Calculated properties

Formula	Method	Interatomic distance from rhodium to the phosphorus atom of the leaving ligand in the reactant [angstrom]	Overall Wiberg-Mayer bond order between the leaving ligand and the rest of the complex	Reciprocal of the compliance constant of the bond that breaks [N/m]	Atoms-in-molecules (AIM) charge on the leaving ligand in the reactant [e]	Electronic dissociation energy with fragments kept at their geometries in the reactant [kJ mol⁻¹]
gas-phase reaction RhCp(CO)(PMe3) → RhCp(CO) + PMe3	PBE0-D3(BJ)	2.219	0.69	219	0.34	275